Computed values

DFT-r2SCAN predicts that the yttrium platinum selenide Y7Pt2Se2 in Imm2, orthorhombic has a real permittivity ε′ at 633 nm of 0.06 and an imaginary part of the dielectric function at 633 nm of 13.